Calculated properties

r²SCAN gives rhombohedral AgCNS [R3m, no. 160] (uniaxial strain ∥ [1-100]: +1%) a mean ε_trans of -0.413 %.
r²SCAN predicts that PtNiCuAl3 [P3m1] (-1.2% uniaxial strain along [1-100]) has a mean ε_trans of 0.437 %.
r2SCAN+rVV10 predicts that 2H-MoTe2 [P63/mmc] (-1% uniaxial strain along [0001]) has a mean ε_trans of 0.081 %.
r²SCAN gives Ni2In3 [P-3m1] (+0.8% uniaxial strain along [11-20]) a mean ε_trans of -0.232 %.
r2SCAN+D3(BJ) gives trigonal ZrHf4S9Te [P3m1, no. 156] (uniaxial strain ∥ [11-20]: +1.5%) a mean ε_trans of -0.288 %.
HSE predicts that rhombohedral Mg2Zn2SeTe3 [R3m, no. 160] (uniaxial strain ∥ [11-20]: -1%) has a mean ε_trans of 0.294 %.
HSE gives trigonal CdMgSTe [P3m1, no. 156] (uniaxial strain ∥ [0001]: +0.5%) a mean ε_trans of -0.152 %.
r²SCAN gives zincite (ZnO) (uniaxial strain ∥ [11-20]: +2%) a mean ε_trans of -0.758 %.